HSE06-D3(BJ) on r2SCAN+rVV10 geometries gives a stack of MoS2, MoS2 and WS2 (bottom to top) in AbA BcB CaC stacking (stacking written from the bottom layer up, anion sites capitalized, lattice mismatch fully accommodated by strain) (remark: not checked against measurements) an electrostatic potential step (vacuum above minus below) of -75.7 mV and an out-of-plane 2D polarization (positive upward) of -0.670 pC/m. GGA-PBEsol gives the band of the rock of SiH3 bonded to Sn (2 modes per cell) at the reacting site after the step SiH4(g) → SiH3* + H* (at the two atoms of one dimer (bare Si and bare Sn)) on clean (2 × 1) Si(001) surface (2.4 nm² surface cell) (remark: not checked against measurements; the product may have lower forms) an infrared intensity (per cell, field normal to the surface) of 1.4 km/mol.